Calculated properties

According to DD-PBE0, nitrogen substituting for oxygen in amorphous InGaZnO4 with a low density of 5.24 g/cm³ (at an O site originally bonded to Ga at 1.83 Å, Zn at 1.98 Å, In at 2.05 Å) (remark: a learned potential made the glass; not checked against measurements, and a related check on crystals missed; a single hole may be bound too weakly; one site in one model) has a donor level (0/1+) below E_c of 2.53 eV, an acceptor level (1-/0) below E_c of 1.40 eV, a donor level (0/1+) above E_v of 1.20 eV and an acceptor level (1-/0) above E_v of 2.33 eV.